Simulation summary

MoWTe$_{4}$, tantalum replacing molybdenum in a sheet, 1 in 6 / PBE / a-axis lattice constant: 3.475 angstrom / lattice constant b: 6.369 angstrom / vertical height h between the lowest and highest atoms: 4.229 angstrom / avg. dopant–NN distance (8 neighbors): 2.843 angstrom / relative change in area per atom: 0.039 %